Computed values

At the PBEsol level, Cd<sub>4</sub>SSe<sub>2</sub>Te (P3m1, no. 156) (+2% (0001) biaxial strain) shows a lowest zone-center optical phonon frequency (negative if imaginary) of 26.87 1/cm.